Computed values

transition-state theory on HSE06-D3(BJ)//r²SCAN+rVV10 gives the reaction N-H* + ZnMe2 → N-ZnMe* + CH4 (first ligand exchange) on β-Si3N4(0001) with 6.0 NH2 and 6.0 NH per nm² (1.50 nm² cell) (remark: r2SCAN+rVV10 missed its lab check on barriers) a log10 of the rate constant of crossing the barrier in s⁻¹ (from the adsorbed state, 300 °C) of 1.2 and a log10 of the rate constant of crossing the barrier in s⁻¹ (from the adsorbed state, 400 °C) of 2.8.